Computed values

Crystal, Symmetry, System, Method, Remark, Result
pre-reactive complex for gas-phase ligand exchange between Mo(CH3)Cl3 and Al(CH3)3 to form Mo(CH3)2Cl2 and Al(CH3)2Cl, -, spin multiplicity 3, PBE0-D3(BJ)//ωB97X-D3(BJ), not checked against measurements, enthalpy at 298 K relative to the separated reactants -36.8 kJ/mol
MoO2Cl2 on a free-standing MoSe2 monolayer, -, molecularly adsorbed at 0.66 per nm², r2SCAN+rVV10, -, net Bader charge on the adsorbate -0.04 e; vacuum level shift on adsorption 0.15 eV
O vacancy near the interface of SiO2 on Si0.5Ge0.5(001) strained to Si, -, "5.7 Å into the amorphous SiO2 from interface 1, total charge 0, reaction: Si-Si + HF → Si-F + H-Si", HSE06 + transition-state theory with a kT/h prefactor, one path at one site in one model; not checked against measurements, log10 of the zero-point-corrected reverse rate per second (at 125 °C) -34.5; log10 of the zero-point-corrected reverse rate per second (at 400 °C) -14.9
the reaction Ta(CH3)3Cl2* → Ta(CH2)(CH3)2Cl2* + H* on Si-terminated TaSi2(10-12) precovered with 11.8 Si per nm², -, 1.53 nm² cell, RPBE//rev-vdW-DF2, "the surface itself rearranges; only an estimate, as no saddle converged", "energy of the transition state relative to the gas-phase reactant 2.22 eV; energy of the transition state less that on the clean surface, both relative to the gas 0.79 eV"
wurtzite beryllium oxide, -, substitutional Pt on the Be site, r2SCAN with HSE06 band edges, "spin-orbit coupling matters here, and is left out; less sure for a partly filled d or f shell; the host's gap may be too narrow", transition level above valence band (+1/0) 3.55 eV; transition level below conduction band (+1/0) 6.02 eV; transition level above valence band (0/-1) 4.77 eV; transition level below conduction band (0/-1) 4.79 eV; transition level above valence band (-1/-2) 5.89 eV; transition level below conduction band (-1/-2) 3.67 eV
carbon (C), "Fd-3m, cubic", "Ag at a substitutional site, charge +2, spin 1/2, about C3v symmetry, nucleus: C with 4 C at 1.49 to 1.56 Å and 1 Ag at 2.53 Å, 1.49 Å from the atom with the most spin, mean of 3 alike", PBEsol on HSE06 geometries, -, isotropic ¹³C hyperfine coupling a -13.7 MHz; axial ¹³C hyperfine coupling b (A∥ = a + 2b) 1.86 MHz; net spin on the atom (in its Voronoi cell) 0.011 electrons
a-Ga-Zn-O (cation ratio Ga:Zn = 1:2), -, "Ga atom (bonded to 5 O; 3.77 Å from the defect) at an O vacancy with one H 2.6 Å away (charge -1; as H on metal; the missing O was bonded to 4 Zn; the metals nearest to the vacant site are Zn at 1.5 Å, Zn at 1.6 Å, Zn at 1.8 Å, Zn at 2.1 Å and Zn at 3.5 Å)", HSE06 on r2SCAN geometries, "such values missed their lab check; a learned potential made the glass; metals trap two of the electrons, and in HSE06 such forms are almost never as stable as charge +1", quadrupole coupling C_Q of ⁷¹Ga 21.0 MHz
alpha-cristobalite SiO2 (101) surface carrying 4.9 × 10¹⁴ single silanols/cm², -, "band of the antisymmetric C-H stretch of CH3 bonded to N (the higher in wavenumber of 2 such; 2 modes per cell) at the reacting site after the step O-Mo(NMe2)3* → O-MoH(NMe2)2* + MeN=CH2 (earlier: Mo(NMe2)4 binds at O-H and loses NMe2 as HNMe2), lateral cell size 1.6 nm²", DFT-PBEsol, such values missed their lab check in r2SCAN+rVV10; the product may have lower forms, harmonic wavenumber (intensity-weighted mean) 3056 cm-1
zinc-blende aluminum antimonide, -, substitutional Rh on the Al site, r2SCAN+rVV10, -, Bader charge of the Rh atom (defect charge +2) -0.37 e; Bader charge of the Rh atom (defect charge +1) -0.38 e
wurtzite GaN with 8.33% Mg and 8.33% Ti on the cation sublattice, -, "ε = +2% (biaxial), (0001) film, Ga40Mg4Ti4N48 SQS supercell, collective wurtzite-to-wurtzite inversion via the layered-hexagonal geometry", DFT (LDA), the same calculation in r2SCAN+rVV10 missed its lab check; real films switch at far lower fields, intrinsic coercive field from the path's steepest slope (forward) 28.2 MV/cm; intrinsic coercive field from the path's steepest slope (backward) 27.2 MV/cm
clean Ir(111), -, "band of the O-C stretch of CH3 bonded to O (one mode per cell) at the reacting site before the step OMe* + H* → MeOH (earlier: MeOH dissociates at a bond to H), lateral cell size 1.0 nm²", r2SCAN+rVV10, not checked against measurements, "infrared intensity (per cell, field normal to the surface) 6.8 km/mol"
"aqueous cleavage of the Ge-Si bond of Ge(OH)2-Si on an edge of a ten-atom cage cut from silicon and capped with H, as on a (100) face, with Si elsewhere (a cluster model of SiGe) by HF2⁻", -, "3 additional explicit water molecules, 1 M etchant, associative mechanism", r2SCAN-D4/SMD//B3LYP-D4, this method missed its lab check, Gibbs energy of the product complex relative to the separated reactants (25 °C) 3.7 kJ/mol
oxygen-vacancy–nitrogen complex near the interface of SiO2-capped GaN(1-100), -, 0.7 Å from interface 1 on the amorphous SiO2 side, HISS, one site in one model; shallow levels aren't counted; the defect moves or rebonds away from this site; includes a wider rearrangement of the stack, stable charge with the Fermi level at the VBM of GaN 2 e; stable charge with the Fermi level at the CBM of GaN -1 e
free-standing GaS monolayer with an Pt adatom, -, -, dielectric-dependent range-separated hybrid r2SCAN, such values missed their lab check, transition level above valence band (+1/0) 0.60 eV; transition level below conduction band (+1/0) 3.69 eV; transition level relative to the vacuum level (+1/0) -6.74 eV; transition level above valence band (0/-1) 3.22 eV; transition level below conduction band (0/-1) 1.07 eV; transition level relative to the vacuum level (0/-1) -4.11 eV
O vacancy–S complex in the interface region of Al2O3 on the As-terminated (001) surface of In0.5Ga0.5As, -, "1.0 Å into amorphous Al2O3 from interface 1, the upper As-terminated In0.5Ga0.5As(001) face against Al2O3", HISS, one site in one model; includes a wider rearrangement of the stack; not checked against measurements, binding energy (positive if bound) relative to a free S atom (charge 0 before and after) 4.12 eV; binding energy (positive if bound) relative to a free S atom (Fermi level at the VBM of In0.5Ga0.5As) 4.12 eV; binding energy (positive if bound) relative to a free S atom (Fermi level at mid-gap of In0.5Ga0.5As) 4.12 eV; binding energy (positive if bound) relative to a free S atom (Fermi level at the CBM of In0.5Ga0.5As) 4.12 eV
the reaction Rh(hfac)(CO)2* → Rh(CO)2* + hfac* on Rh(211) precovered with 5.6 Al per nm², -, "1.78 nm² cell, hfac: hexafluoroacetylacetonate", rev-vdW-DF2, this method missed its lab check on clean surfaces' barriers; it may split as it lands; DFT didn't follow the whole path, activation barrier from the adsorbed reactant 2.01 eV
1T-HfS2, P-3m1, interstitial Pt, hybrid DFT (HSE06), "a lower state may be missing; spin-orbit coupling matters here, and is left out; less sure for a partly filled d or f shell; this method missed its lab check", transition level above valence band (+2/0) 0.71 eV; transition level below conduction band (+2/0) 1.16 eV
zinc-blende Si0.5Ge0.5, "F-43m, cubic", "P–vacancy complex (P_Si–V_Si), atomically ordered alloy, net magnetization 1 μB/cell (q = 0), 2 μB/cell (q = -1)", hybrid DFT (HSE06), "the spin is unsure; the same atoms are lower as another defect; such barriers missed their lab check, and real ones can be far lower", Marcus capture barrier (electron capture at charge 0) 0.45 eV; Marcus capture barrier (hole capture at charge -1) 0.24 eV
gaseous GaCl2(NMe3), -, name: dichloro(trimethylamine)gallium, CCSD(T)//ωB97X-D3(BJ), not checked against measurements, vertical ionization energy 7.57 eV; adiabatic ionization energy 6.27 eV; vertical electron affinity 1.25 eV; adiabatic electron affinity 2.18 eV; anion vertical detachment energy 3.26 eV
unsupported 8-cation-layer (011) slab cleaved from ferroelectric o-Hf0.5Zr0.5O2 (Pca21), -, "polar c axis, alternating Hf/Zr planes, 3 × (O → 2 F) per 37 Å² surface cell on each side", LDA on r2SCAN+rVV10 geometries, not checked against measurements; includes the effect of the field from its faces' net charge, energy relative to the bulk monoclinic (P21/c) phase and free HF and H2O at 0 K -205.4 meV per cation
Zn_Ga near the Si3N4/GaN heterointerface on the polar faces, -, 3.5 Å into the GaN from its (0001) gallium-face interface with Si3N4 (interface 1), hybrid DFT (HSE06), one site in one model; this method missed its lab check, transition level above valence band of GaN (0/-1) 0.54 eV
gaseous SeMe(tBu)⁺, -, "doublet, cation of: (tert-butyl)(methyl)selenium", ωB97X-D3(BJ), -, shortest Se-C distance (center to ligand) 1.908 Å; longest Se-C distance (center to ligand) 1.972 Å; C-Se-C angle 103 degrees
gallium antimonide (GaSb), "F-43m, cubic", "recoiling Sb atom, primary knock-on atom with 4 bonds to Ga, given 11.9 eV of kinetic energy along [0.32 -0.48 1], 26° from head-on with a bonded neighbor, aimed 1.2 Å wide of the Ga atom 2.4 Å ahead, one 144-atom simulation at 0 K", r2SCAN molecular dynamics, -, kinetic energy of the struck atom (at 78.66 fs) 1.11 eV; kinetic energy of the struck atom (at 116.44 fs) 0.35 eV; kinetic energy of the struck atom (at 171.16 fs) 0.07 eV; kinetic energy of the struck atom (at 261.16 fs) 0.47 eV; kinetic energy of the struck atom (at 388.66 fs) 0.16 eV; kinetic energy of the struck atom (at 576.16 fs) 0.31 eV
cobalt disilicide (CoSi2), "Fm-3m, cubic", "fluorite-type structure, at 2 GPa hydrostatic tension, shear on (001) along [110] with other stresses relaxed, stress and strain relative to the dilated state", DFT (r2SCAN), the structure may change to another form before the highest stress; past the first instability in r2SCAN, true shear stress (at 31.5% shear strain) 25.9 GPa; true shear stress (at 35% shear strain) 27.7 GPa; true shear stress (at 38.5% shear strain) 28.3 GPa; true shear stress (at 40.2% shear strain) 28.0 GPa; true shear stress (at 42% shear strain) 16.9 GPa